Computed values

When Ba₂GeTe₄ (Ama2, No. 40) is calculated with r2SCAN+rVV10, the m*h,b is 0.59 mₑ, the c-axis hole effective mass is 1.1 mₑ and the mh* along a is 2.1 mₑ.
We ran r2SCAN on NaBeVO₄ (I4̄, No. 82) and found that its hole eff. mass (ab plane) is 7.9 mₑ and its c-axis hole effective mass is 12 mₑ.
We ran r2SCAN+rVV10 on AuAlAt₄ (I4̄, No. 82) and found that its hole eff. mass (ab plane) is 1.1 mₑ and its c-axis hole effective mass is 1.1 mₑ.
We ran r2SCAN on Ca₅MnP₄ (Cm, No. 8) and found that its hole effective mass at 8° from the normal to the ab plane is 1.7 mₑ, its m*h,b is 3.2 mₑ and its m* of holes at 8° from the a-axis is 8.5 mₑ.
When LiCd₂IO₆ (R3̄, No. 148) is calculated with r2SCAN, the hole eff. mass (ab plane) is 2.6 mₑ and the c-axis hole effective mass is 3.1 mₑ.
We ran r2SCAN+rVV10 on CsSrVS4 (P21/m) and found that its m*h,b is 0.56 mₑ, its m* of holes at 3° from the a-axis is 3.5 mₑ and its hole effective mass at 3° from the normal to the ab plane is 30 mₑ.
We ran r2SCAN+rVV10 on C6H2N3Cl3 (P21) and found that its m* of holes at 6° from the normal to (100) is 3.2 mₑ, its mh* (6° from c) is 7.2 mₑ and its m*h,b is 8.8 mₑ.
When MnSO₄ (P1̄, No. 2) is calculated with r2SCAN+U, the effective mass of holes at 6° to the b-axis is 1.5 mₑ, the hole eff. mass (26° from [11̄1]) is 9.9 mₑ and the hole effective mass at 18° from the normal to the ab plane is 20 mₑ.
We ran r2SCAN+rVV10 on C₁₅H₁₄F₂N₂Si (P1̄, No. 2) and found that its m* of holes at 5° from the a-axis is 9.3 mₑ, its hole eff. mass (8° from [011̄]) is 14 mₑ and its hole eff. mass (16° from [011]) is 44 mₑ.
When CuC₁₀N₂H₆I₄Cl₂ (P1̄, No. 2) is calculated with r2SCAN+rVV10, the m* of holes at 15° from the normal to (100) is 3.8 mₑ, the hole eff. mass (7° from [111]) is 14 mₑ and the hole eff. mass (11° from [011̄]) is 31 mₑ.
When Rb₂NaBr₃ (C2/c, No. 15) is calculated with r2SCAN+rVV10, the c-axis hole effective mass is 2.0 mₑ, the mh* normal to the bc plane is 6.1 mₑ and the m*h,b is 6.2 mₑ.
When V₃SIBr₆ (Cm, No. 8) is calculated with r2SCAN+U+rVV10, the effective hole mass mh parallel to [101̄] is 2.2 mₑ, the m*h,b is 8.5 mₑ and the hole effective mass at 25° from the normal to the ab plane is 8.8 mₑ.